{"formula": "TbY2Ni", "sg": "Pnma", "case": "(031) surface", "xc": "r2SCAN", "work function [eV]": 3.38}
{"formula": "Ir2GaSn2 intermetallic", "sg": "P63/mmc", "case": "(0001) surface plane", "xc": "r2SCAN", "work function [eV]": 4.13}
{"formula": "W4Re intermetallic", "sg": "Fmmm", "case": "(010) surface plane", "xc": "r2SCAN", "work function [eV]": 4.95}
{"formula": "Zr5TaSi4 (zirconium tantalum silicide)", "sg": "P4/m", "case": "(110) surface plane", "xc": "r2SCAN+rVV10", "work function [eV]": 4.07}